compound  space group  case  theory  remark  result
cubic Mn3Ga  Pm-3n, no. 223  -  PET-OMat-S (machine-learned potential)  -  bulk modulus B0 177 GPa
monoclinic Ti2GeSiO8  C2/m, no. 12  -  DFT-r2SCAN  -  avg. NN distance at the Ti site (6 neighbors) 1.949 Å
LuCo4Ni  P-6m2  -  DFT-PBE  -  crystal density 9.699 g/cm³; mean NN distance 2.481 Å; lattice parameter a 4.840 Å; length of lattice vector c 3.962 Å; avg. NN distance at the Lu site (18 neighbors) 3.016 Å
trigonal ordered Cd0.5Zn0.5Te  P3m1, no. 156  (0001) plane strained biaxially by +3%  PET-OMAD-S (machine-learned potential)  without LO-TO splitting  highest-frequency Γ mode without LO–TO splitting 170 cm^-1
Ni2In-type CaH2  P63/mmc  -  HSE06@PBE  -  computed direct band gap 3.629 eV
monoclinic Ag5CuSn2  P21/m, no. 11  under uniaxial strain of +2.4% in the [001] direction  DFT-PBEsol  -  lattice parameter a 7.681 Å; unit-cell parameter b 4.644 Å; length of lattice vector c 7.980 Å; crystal density 9.914 g/cm³; mean NN distance 2.843 Å; minimum first-shell coordination distance d_min of Ag 2.803 Å
trigonal In3Te2S  P-3m1, no. 164  (0001) plane strained biaxially by -0.75%  MACE-MPA-0 (machine-learned potential)  -  strain energy 0.575 meV per atom; average in-plane normal stress (+ tensile, − compressive) -0.431 GPa
monoclinic Hf3Ta2NbC6  C2/m, no. 12  (001) plane strained biaxially by -2%  DFT-PBE  -  density of electronic states g(E) within roughly 0.4 eV on either side of the Fermi level 0.274 states/eV per atom; strain energy 17.73 meV per atom; average in-plane normal stress (+ tensile, − compressive) -12.32 GPa